Task: estimate the GGA-PBEsol result for ordered MgHf₀.₅Zr₀.₅O₃ (Fm3̄m).
Answer: lowest optical phonon at the zone centre (negative if imaginary) -301.3 cm⁻¹

Q: What does EAM (force field) give for WMo2 (Fmmm) (-0.75% biaxial strain in the (001) plane)?
A: The lowest optical phonon at the zone centre (negative if imaginary) is 122.2 cm⁻¹.

Q: What does LDA give for Na₂O (Fm3̄m) (under uniaxial strain of +1.2% in the [111] direction)?
A: The lowest optical phonon at the zone centre (negative if imaginary) is 249.8 cm⁻¹, the mean electronic relative permittivity is 3.139 and the long-wavelength refractive index (mean over directions) is 1.772.

Q: What does PET-OMAD-S (machine-learned potential) give for In3GaSb2P2 (Cmm2) (at 1 GPa)?
A: The lowest optical phonon at the zone centre (negative if imaginary) is 35.42 cm⁻¹.